1. Mn2RhSe4 (C2/m), spins parallel: vdW-DF-cx atomic volume 17.5 Å^3/atom
2. C8H19AlCl2N2 (P2_1, monoclinic): mBJ average electron effective mass 1.86 m₀
3. ReNi5Al (P4/mmm, tetragonal): PET-OMat-S (machine-learned potential) bulk modulus B0 171 GPa
4. HfZr3Se12 (Cm), -1.5% uniaxial strain along [010]: HSE06+D3 a-axis length 10.81 Å, lattice parameter b 7.364 Å, cell parameter along the c axis 10.48 Å, ρ 6.080 g/cc, mean nearest-neighbour (NN) spacing 2.519 Å, shortest bond length from Se to its first coordination sphere 2.332 Å